{"compound": "SiSn", "space_group": "P3m1", "system": "neutral Si vacancy (site 1 of 4), 32-atom cell, Sn-rich", "method": "DFT (LDA)", "energy of formation [eV]": 1.8}
{"compound": "tetragonal Nb2Ti(001)", "space_group": "#139", "system": "9.6 Å thin film", "method": "DFT-r2SCAN", "near-Fermi-level density of states (DOS, window half-width ≈ 0.2 eV) [states/eV per atom]": 1.047}
{"compound": "monoclinic Al5N4As", "space_group": "#8", "system": "Sn incorporated on the Al sublattice (Sn_Al) (next to 4 N), 1/15 substitution", "method": "WC", "near-Fermi-level density of states (DOS, window half-width ≈ 0.4 eV) [states/eV per atom]": 0.080}
{"compound": "germanium-III(100)", "system": "film thickness: 8.9 Å, termination: H", "method": "DFT-r2SCAN", "IP [eV]": 5.1}